Formula	Functional	Remark	Reaction entropy at 298 K and 1 bar [J/(mol K)]	Zero-point contribution to the reaction enthalpy [kJ/mol]
bimolecular oxidative-addition reaction between IrCl3(g) and SiH2Cl2(g) producing Ir(SiH2Cl)Cl4(g)	ωB97X-D3(BJ)	a species has a lower, rearranged form; an atom bridges the metal and another atom in the product	-174.4	3.7
gas-phase oxidative addition Ir(MeCp) + SiHCl3 → IrH(SiCl3)(MeCp)	ωB97X-D3(BJ)	an atom bridges the metal and another atom in the product	-191.2	7.1